Calculated properties

aqueous oxidation of the Ge-H bond of GeH2(SiH3)-H (a SiGe cluster model) by H2O2 with NH3, 3 further explicit waters, etchant at 1 mol/L, its parts already together, one-step oxidation by LC-ωPBE-D3(BJ)/SMD//B3LYP-D4 (remark: this method missed its lab check) => Gibbs energy of the reactant complex relative to the separated reactants (25 °C) 26.8 kJ/mol, Gibbs energy of the transition state relative to the separated reactants (Ge-O forms, H-O forms, Ge-H breaks, O-O breaks and H transfer, 25 °C) 181.5 kJ/mol, Gibbs energy of the product complex relative to the separated reactants (25 °C) -331.4 kJ/mol
silicon native-oxide cluster Si(OSiH3)2(SiH3)-H: hydrolytic Si-H cleavage by water assisted by H3PO4 in aqueous solution, 3 further explicit waters, etchant at 1 mol/L, associative path by LC-ωPBE-D3(BJ)/SMD//B3LYP-D4 (remark: this method missed its lab check) => Gibbs energy of the reactant complex relative to the separated reactants (25 °C) 26.9 kJ/mol, Gibbs energy of the first transition state relative to the separated reactants (Si-O forms and 2 H transfers, 25 °C) 86.0 kJ/mol, Gibbs energy of the intermediate relative to the separated reactants (adduct, 25 °C) 67.0 kJ/mol, Gibbs energy of the second transition state relative to the separated reactants (Si-H breaks and H transfer, 25 °C) 101.0 kJ/mol, Gibbs energy of the product complex relative to the separated reactants (25 °C) -50.1 kJ/mol
aqueous cleavage of the Ge-H bond of GeH3-H by HF2⁻ with NH4⁺, 3 further explicit waters, etchant at 1 mol/L, its parts already together, direct path with no adduct by PBE0-D3(BJ)/SMD//B3LYP-D4 (remark: this method missed its lab check) => Gibbs energy of the reactant complex relative to the separated reactants (25 °C) 28.3 kJ/mol, Gibbs energy of the transition state relative to the separated reactants (Ge-F forms, Ge-H breaks and H transfer, 25 °C) 121.5 kJ/mol, Gibbs energy of the product complex relative to the separated reactants (25 °C) 24.9 kJ/mol
the aqueous oxidation of the Si-H bond of Si(SiH3)2(OH)-H (a cluster model of silicon) by peracetic acid with HF, 3 further explicit waters, etchant at 1 mol/L, its parts already together, multistep oxidation by PBE0-D3(BJ)/SMD//B3LYP-D4 (remark: this method missed its lab check) => Gibbs energy of the reactant complex relative to the separated reactants (25 °C) 9.1 kJ/mol, Gibbs energy of the first intermediate relative to the separated reactants (adduct, 25 °C) 54.2 kJ/mol, Gibbs energy of the second transition state relative to the separated reactants (4 H transfers, 25 °C) 57.2 kJ/mol, Gibbs energy of the second intermediate relative to the separated reactants (adduct, 25 °C) 38.7 kJ/mol, Gibbs energy of the third transition state relative to the separated reactants (H-O forms, Si-H breaks, O-O breaks and 3 H transfers, 25 °C) 88.5 kJ/mol, Gibbs energy of the product complex relative to the separated reactants (25 °C) -424.5 kJ/mol
oxidation of the Si-Si bond in the silicon cluster model SiH2(SiH3)-SiH3 by H2O2 in aqueous solution, no further explicit waters, etchant at 1 mol/L, one-step oxidation by DLPNO-CCSD(T)/CBS//B3LYP-D4 plus ωB97M-V/SMD solvation (remark: this method missed its lab check) => Gibbs energy of the reactant complex relative to the separated reactants (25 °C) 26.6 kJ/mol, Gibbs energy of the transition state relative to the separated reactants (2 Si-O bonds form, Si-Si breaks and O-O breaks, 25 °C) 168.1 kJ/mol, Gibbs energy of the product complex relative to the separated reactants (25 °C) -484.9 kJ/mol
wet-chemical Ge-H bond oxidation by aqueous H2SO5 in a GeH2(SiH3)-H cluster representing SiGe, 3 further explicit waters, etchant at 1 mol/L, its parts already together, one-step oxidation by ωB97M-V/SMD//B3LYP-D4 (remark: this method missed its lab check) => Gibbs energy of the reactant complex relative to the separated reactants (25 °C) 29.2 kJ/mol, Gibbs energy of the product complex relative to the separated reactants (25 °C) -366.0 kJ/mol
silicon nitride wet-etch step in which water, aided by H2SO4, cleaves the Si-N bond of the model cluster Si(NH2)2F-NHSiH3 in aqueous solution, 3 further explicit waters, etchant at 1 mol/L, its parts already together, associative path by PBE0-D3(BJ)/SMD//B3LYP-D4 (remark: this method missed its lab check) => Gibbs energy of the reactant complex relative to the separated reactants (25 °C) -9.9 kJ/mol, Gibbs energy of the first transition state relative to the separated reactants (Si-O forms, 25 °C) 0.0 kJ/mol
the aqueous cleavage of the Ge-Ge bond of GeH(OH)2-GeH3 (a cluster model of germanium) by acid hydrolysis with H3O⁺, 3 further explicit waters, etchant at 1 mol/L, direct path with no adduct by PBE0-D3(BJ)/SMD//B3LYP-D4 (remark: this method missed its lab check; probably too high, as the hydronium must stay beside the bond) => Gibbs energy of the reactant complex relative to the separated reactants (25 °C) 20.2 kJ/mol, Gibbs energy of the first transition state relative to the separated reactants (Ge-O forms, Ge-Ge breaks and H transfer, 25 °C) 187.5 kJ/mol, Gibbs energy of the intermediate relative to the separated reactants (with the bond broken and a new group on the center, 25 °C) 168.9 kJ/mol, Gibbs energy of the product complex relative to the separated reactants (25 °C) 29.6 kJ/mol
aqueous Cd–Te oxidation reaction between Br2 and the Cd(OH)(H2O)2–TeH molecular cluster model of CdTe, 3 further explicit waters, etchant at 1 mol/L, multistep oxidation by PBE0-D3(BJ)/SMD//B3LYP-D4 (remark: this method missed its lab check; a structure keeps a stray imaginary mode; includes the metal's uptake of water; the metal may hold too few waters) => Gibbs energy of the reactant complex relative to the separated reactants (25 °C) -2.4 kJ/mol, Gibbs energy of the first intermediate relative to the separated reactants (with the bond whole and no new group other than water on the metal, 25 °C) -105.2 kJ/mol, Gibbs energy of the second intermediate relative to the separated reactants (with the bond whole and no new group other than water on the metal after the oxidant has split, 25 °C) -122.6 kJ/mol, Gibbs energy of the third intermediate relative to the separated reactants (with the bond whole and no new group other than water on the metal after the oxidant has split, 25 °C) -173.0 kJ/mol, Gibbs energy of the product complex relative to the separated reactants (25 °C) -199.3 kJ/mol
SiH2(GeH3)-GeH3 + NH4⁺/F⁻ (aqueous Si–Ge cleavage, SiGe cluster model), 3 further explicit waters, etchant at 1 mol/L, its parts already together, associative path by LC-ωPBE-D3(BJ)/SMD//B3LYP-D4 (remark: this method missed its lab check) => Gibbs energy of the reactant complex relative to the separated reactants (25 °C) 24.7 kJ/mol, Gibbs energy of the first transition state relative to the separated reactants (Si-F forms, 25 °C) 72.9 kJ/mol, Gibbs energy of the first intermediate relative to the separated reactants (adduct, 25 °C) 60.7 kJ/mol, Gibbs energy of the second intermediate relative to the separated reactants (with the bond broken and a new group on the center, 25 °C) 95.1 kJ/mol, Gibbs energy of the third intermediate relative to the separated reactants (with the bond broken and a new group on the center, 25 °C) 96.0 kJ/mol, Gibbs energy of the fourth transition state relative to the separated reactants (H transfer, 25 °C) 101.7 kJ/mol
cleavage of the Hf–O bond by H3PO4 in water for the Hf(OH)2F-OHf(OH)3 cluster model of HfO2, 3 further explicit waters, etchant at 1 mol/L, a path on which the metal first binds the new group by ωB97M-V/C-PCM//B3LYP-D4 (remark: this method missed its lab check; includes the metal's uptake of water; the metal may hold too few waters; forms with a further bridge, which can be much lower, were left out) => Gibbs energy of the reactant complex relative to the separated reactants (25 °C) -138.3 kJ/mol, Gibbs energy of the first transition state relative to the separated reactants (Hf-O forms, 25 °C) -143.4 kJ/mol, Gibbs energy of the first intermediate relative to the separated reactants (with the bond whole and a new group other than water on the metal, 25 °C) -211.3 kJ/mol, Gibbs energy of the second transition state relative to the separated reactants (H transfer, 25 °C) -173.9 kJ/mol, Gibbs energy of the second intermediate relative to the separated reactants (with the bond whole and a new group other than water on the metal, 25 °C) -194.1 kJ/mol, Gibbs energy of the third transition state relative to the separated reactants (Hf-O breaks, 25 °C) -138.5 kJ/mol
Sn–N bond breaking by HF(aq) aided by H3O⁺(aq) at an oxidized tin nitride surface (cluster model: Sn(OH)3-NHSn(OH)3), 3 further explicit waters, etchant at 1 mol/L, its parts already together, a path on which the metal first binds the new group by PBE0-D3(BJ)/SMD//B3LYP-D4 (remark: this method missed its lab check; includes the metal's uptake of water; the metal may hold too few waters; forms with a further bridge, which can be much lower, were left out) => Gibbs energy of the reactant complex relative to the separated reactants (25 °C) -118.0 kJ/mol, Gibbs energy of the second transition state relative to the separated reactants (Sn-N breaks and H transfer, 25 °C) -67.6 kJ/mol, Gibbs energy of the product complex relative to the separated reactants (25 °C) -174.5 kJ/mol